{"compound": "MnNi3Se2S2", "space_group": "Cmm2", "system": "on the lattice of CoNi3Se2S2", "method": "HSE06", "density of states within about 0.2 eV of the Fermi energy [states/eV per atom]": 0.334}
{"compound": "SrPb₂Hf₃O₉", "space_group": "Cmmm", "method": "r2SCAN", "calculated Eg [eV]": 3.56}
{"compound": "RhAuCu₄", "space_group": "Pmmm", "method": "optPBE-vdW", "calculated Eg [eV]": 0.00}
{"compound": "KB₂AsO₆", "space_group": "R3̄", "system": "in the unit cell of KB₂SbO₆", "method": "r2SCAN", "bulk modulus B [GPa]": 48}
{"compound": "HfFe₄Cu", "space_group": "F4̄3m", "method": "PET-OMat-S (machine-learned potential)", "remark": "without LO-TO splitting", "highest-frequency Γ mode without LO–TO splitting [cm^-1]": 359}
{"compound": "IrPt3Cu2Al3", "space_group": "Pmm2", "method": "PBEsol", "volume [Å³ per atom]": 16.1}
{"compound": "Ta₃Nb₂MoC₆", "space_group": "P3m1", "method": "PBEsol", "volume [Å³ per atom]": 10.8}
{"compound": "Ti₆CoPt", "space_group": "I4/mmm", "system": "-1% isotropic strain within the (001) plane", "method": "r2SCAN", "volume [Å³ per atom]": 15.5}
{"compound": "CsKCu2C4", "space_group": "P4/mmm", "system": "+1% biaxial strain in the (001) plane", "method": "r2SCAN", "E_strain [meV/atom]": 0.527, "average in-plane normal stress (+ tensile, − compressive) [GPa]": 0.395}
{"compound": "CdO", "space_group": "P42/mmc", "method": "PBEsol", "density of states within about 0.2 eV of the Fermi energy [states/eV per atom]": 0.128}
{"compound": "WAsS₅", "space_group": "C2/c", "method": "r2SCAN", "crystal density [g/cm^3]": 4.397, "average distance from each atom to its closest neighbor [angstrom]": 2.249, "unit-cell edge length a [angstrom]": 7.474, "lattice constant b [angstrom]": 10.68, "lattice parameter c [angstrom]": 8.757, "conventional unit cell angle β [°]": 115.0}
{"compound": "Cu₈In₂SnPbSb₄", "space_group": "Cmmm", "system": "in the unit cell of Au₈In₂SnPbSb₄", "method": "HSEsol", "density of states within about 0.4 eV of the Fermi energy [states/eV per atom]": 0.447}
{"compound": "Ba₂PbS₃", "space_group": "P3̄m1", "system": "in the unit cell of Ba₂CaS₃", "method": "PBEsol", "bulk modulus B [GPa]": 61}
{"compound": "Pd2C", "space_group": "I4/mcm", "method": "PBEsol", "volume [Å³ per atom]": 11.7}
{"compound": "Hf6CN5", "space_group": "C2/m", "method": "PBEsol", "unit-cell edge length a [angstrom]": 13.92, "lattice constant b [angstrom]": 3.189, "lattice parameter c [angstrom]": 6.375, "crystal density [g/cm^3]": 13.90, "average distance from each atom to its closest neighbor [angstrom]": 2.237, "conventional unit cell angle β [°]": 103.3}
{"compound": "Au₆CdBi", "space_group": "Pmm2", "method": "MS-PBEl", "density of states within about 0.2 eV of the Fermi energy [states/eV per atom]": 0.237}